{"compound": "L12 VPd3", "system": "Co substitutional on Pd, 1 in 24", "method": "r2SCAN meta-GGA", "lattice parameter a [angstrom]": 3.870, "average nearest-neighbor distance at the 12-coordinate dopant site [angstrom]": 2.701, "ΔV/V (per-atom volumes) [%]": -0.571}
{"compound": "Ag1 Au4 In1", "space_group": "C2", "method": "r2SCAN meta-GGA", "crystal density [g/cc]": 15.44, "average distance from each atom to its closest neighbor [angstrom]": 2.893, "lattice parameter a [angstrom]": 8.730, "unit-cell parameter b [angstrom]": 5.160, "lattice parameter c [angstrom]": 5.755, "angle between the a and c axes of the conventional cell [deg]": 123.0}
{"compound": "WSi2C3", "space_group": "Imm2", "system": "(100) surface, 9.1 Å film", "method": "EV93", "E_vac − EF [eV]": 4.24}
{"compound": "Ca1 La3 O12 Ti4", "space_group": "Pm", "method": "r2SCAN meta-GGA", "lattice parameter a [angstrom]": 5.521, "unit-cell parameter b [angstrom]": 7.845, "lattice parameter c [angstrom]": 5.554}
{"compound": "Li4 O4 Sn1", "space_group": "Cmcm", "method": "evGW0@r2SCAN", "theoretical band-gap energy [eV]": 5.50}
{"compound": "barium molybdate", "space_group": "C2/c", "system": "Ge substitutional on Mo, 1 in 4", "method": "r2SCAN meta-GGA", "lattice parameter a [angstrom]": 7.964, "unit-cell parameter b [angstrom]": 12.72, "lattice parameter c [angstrom]": 5.652, "average nearest-neighbor distance at the 4-coordinate dopant site [angstrom]": 1.762, "ΔV/V (per-atom volumes) [%]": -0.139}
{"compound": "Cl4 Sr1 Zn1", "space_group": "I41/a", "system": "(001) surface, 7.1 Å film", "method": "DFT (PBEsol)", "theoretical Eg (direct) [eV]": 4.550}
{"compound": "Pd2 Sb2 Sr1", "space_group": "P4/nmm", "system": "(100) surface, 6.9 Å film", "method": "optB88-vdW", "remark": "doubtful: it includes the strain energy of another functional's geometry", "surface energy [J/m²]": 0.77}
{"compound": "Zr4NiPtGe2Si2", "space_group": "Cm", "method": "DFT (PBEsol)", "electronic DOS in a window of about ±0.4 eV centered on the Fermi energy [states/eV per atom]": 0.499, "G_VRH [GPa]": 81.56, "Young's modulus (Voigt–Reuss–Hill average) [GPa]": 210.1, "highest zone-center phonon frequency of the computed cell [cm⁻¹]": 413.2, "formation energy referenced to the C2/m phases of Zr2NiGeSi and Zr2PtGeSi [meV atom⁻¹]": 5.794, "VRH Poisson's ratio": 0.288}
{"compound": "Pt4 Ru5", "space_group": "I4/mmm", "system": "(001) surface, 5.7 Å film", "method": "r2SCAN+SOC", "remark": "doubtful: it includes the strain energy of another functional's geometry", "surface energy [J/m²]": 2.83}
{"compound": "ordered Cd0.5Zn0.5O", "space_group": "Cmc21", "method": "HSE06 hybrid DFT", "theoretical Eg (direct) [eV]": 1.374}
{"compound": "YCu2Zn", "space_group": "Pnma", "method": "HSE12+SOC", "electronic DOS in a window of about ±0.4 eV centered on the Fermi energy [states/eV per atom]": 0.373}
{"compound": "Cd1 Hg4 Se2 Te3", "space_group": "R3m", "system": "(11-20) surface, 4.5 Å film", "method": "r2SCAN meta-GGA", "surface energy [J/m²]": 0.14}
{"compound": "Be1 S1 Te2 Zn2", "space_group": "P63mc", "method": "GAM", "theoretical maximum bandgap in the neighbourhood of the Fermi energy [eV]": 0.865, "theoretical energy separation between the highest filled and lowest empty states [eV]": 0.865}
{"compound": "Al1 Ge1 O3", "space_group": "P-31m", "system": "(10-10) surface, 4.2 Å film", "method": "vdW-DF", "conduction band minimum below the vacuum level [eV]": 3.83}
{"compound": "B1 Pd2", "space_group": "Pnnm", "system": "Al substitutional on B, 1 in 8", "method": "r2SCAN meta-GGA", "lattice parameter a [angstrom]": 4.574, "unit-cell parameter b [angstrom]": 5.334, "lattice parameter c [angstrom]": 3.202, "average nearest-neighbor distance at the 6-coordinate dopant site [angstrom]": 2.490, "ΔV/V (per-atom volumes) [%]": 2.673}
{"compound": "C2 Cr1 N2 Ni5", "space_group": "Cm", "method": "SevenNet-0 (machine-learned potential)", "remark": "doubtful: it relaxed to a cell whose proportions differ from the given one's by over 8%", "G_VRH [GPa]": 26.95, "Young's modulus (Voigt–Reuss–Hill average) [GPa]": 76.68, "highest zone-center phonon frequency of the computed cell [cm⁻¹]": 682.2, "formation energy referenced to the Cmcm phases of Cr3CN and Ni3CN [meV atom⁻¹]": -139.5, "VRH Poisson's ratio": 0.423, "isotropic aggregate VP [km s⁻¹]": 5.356}
{"compound": "Bi2 In1 S1 Sb1 Te5", "space_group": "Pm", "method": "mBEEF", "remark": "doubtful", "me* [mₑ]": 0.18}
{"compound": "Sr2Ir3AgGa4", "space_group": "P-4m2", "system": "neutral O interstitial, 30-atom cell", "method": "HSE06 hybrid DFT", "electronic DOS in a window of about ±0.4 eV centered on the Fermi energy [states/eV per atom]": 0.352}
{"compound": "Mg3Ni2Ga", "space_group": "Fd-3m", "system": "Zn substituting for Ga, 1 in 4", "method": "DFT-LDA", "electronic DOS in a window of about ±0.4 eV centered on the Fermi energy [states/eV per atom]": 0.479}
{"compound": "Bi2 Mg4 N1", "space_group": "I4/mmm", "method": "r2SCAN meta-GGA", "ΔEf [eV/atom]": -0.50}
{"compound": "Br4 Cl2 Te1 Tl2", "space_group": "C2/m", "system": "(110) surface, 11.9 Å film", "method": "r2SCAN meta-GGA", "surface energy [J/m²]": 0.05}
{"compound": "C1 V3", "space_group": "Pmmn", "system": "(100) surface, 10.4 Å film", "method": "PET-OMat-S (machine-learned potential)", "surface energy [J/m²]": 2.45}
{"compound": "Ir1 Nb1", "space_group": "Pmma", "system": "Pt substitutional on Nb (site 2 of 2), 1 in 12", "method": "DFT (PBEsol)", "electronic DOS in a window of about ±0.4 eV centered on the Fermi energy [states/eV per atom]": 0.744}